When interstitial fluorine in low-density amorphous InGaZnO4 (4.75 g/cm³) (site where it relaxes to a fluoride ion in charge state -1, F coordinated to two In atoms at 2.10 and 2.23 Å, E_F at the CBM, relative to ½F2) is calculated with DD-PBE0 (remark: a learned potential made the glass; not checked against measurements; one site in one model; includes a lasting rearrangement of the glass), the formation energy at charge -1 is -4.58 eV.